- KIrV2O8 in C2/m: DFT (r2SCAN) average Bader charge of K 0.91 e, average Bader charge of Ir 2.26 e, average Bader charge of V 2.24 e, average Bader charge of O -0.96 e
- orthorhombic CuAu3In in Pmmn: DFT (r2SCAN) magnitude of the In quadrupole coupling constant 215 MHz, position of the highest-frequency peak in the indium NQR spectrum 34.5 MHz
- monoclinic VCrP4 in Cm: DFT (r2SCAN) vanadium electric field gradient (Vzz) 2.87 ×10²¹ V/m², asymmetry parameter of the electric field gradient at V 0.13, magnitude of the V quadrupole coupling constant 3.61 MHz, position of the highest-frequency peak in the vanadium NQR spectrum 0.773 MHz, chromium electric field gradient (Vzz) 5.13 ×10²¹ V/m², asymmetry parameter of the electric field gradient at Cr 0.20
- orthorhombic La2Au3Sb in Fmmm: DFT (r2SCAN) reflectivity (450 nm) 43 %, reflectivity (550 nm) 45 %, reflectivity (633 nm) 48 %, reflectivity (650 nm) 49 %
- rhombohedral KTlAl2Cl8 in R-3: r2SCAN+rVV10 ab-plane effective electron mass 2.2 m_e, me*[001] 12 m_e
- ScZrAu2 in P4/mmm: DFT (r2SCAN) scandium electric field gradient (Vzz) 0.84 ×10²¹ V/m², asymmetry parameter of the electric field gradient at Sc 0.00, magnitude of the Sc quadrupole coupling constant 4.45 MHz, position of the highest-frequency peak in the scandium NQR spectrum 0.954 MHz, zirconium electric field gradient (Vzz) 1.26 ×10²¹ V/m², asymmetry parameter of the electric field gradient at Zr 0.00
- monoclinic Ba2TiVS6 in C2/m: DFT (r2SCAN) log-log slope of magnetic moment versus volume -0.03, bulk modulus 51.8 GPa
- rhombohedral Fe6CoPt12 in R-3: DFT (r2SCAN) ρ × λ (worst axis) 15.5 ×10⁻¹⁶ Ω m², transport spin polarization 72 %
- tetragonal Cd4TeSe2S in I-42m: r2SCAN+rVV10 energy spacing of the two uppermost valence bands 0.00 eV
- monoclinic WNi2Ir2 in C2/m: DFT (r2SCAN) absorptive part of the interband relative permittivity at 0.5 eV 105, absorptive part of the interband relative permittivity at 0.75 eV 60, absorptive part of the interband relative permittivity at 1 eV 44, absorptive part of the interband relative permittivity at 1.25 eV 38, absorptive part of the interband relative permittivity at 1.5 eV 37, absorptive part of the interband relative permittivity at 2 eV 34
- monoclinic KAgCoCl6 in C2: r2SCAN+U+rVV10 shifted to the HSE06 gap long-wavelength refractive index 2.18, ε∞ 4.74, n at 589 nm 2.91, long-wavelength Δn 0.215, birefringence Δn at 589 nm 0.922, energy at which direct absorption first reaches 1 per micrometre 1.56 eV
- monoclinic CsTlPb in Cm: DFT (r2SCAN) electronic DOS at the Fermi energy 0.39 per eV per atom